First-principles data

formula  space group  functional  remark  highest phonon wavenumber at q = 0 (without LO–TO splitting) [1/cm]
CuAgHgSnSe2Te2  C2  DFT (PBEsol)  without LO-TO splitting  201